When FeSeO$_4$ (Pnma, #62) is calculated with r2SCAN+U, the average iron spin moment with its induced spin polarisation included is 4 Bohr magnetons.
When Fe(C$_3$H$_6$O)$_2$(SCN)$_2$ (P$\bar{1}$, #2) is calculated with r2SCAN+rVV10, the average iron spin moment with its induced spin polarisation included is 4 Bohr magnetons.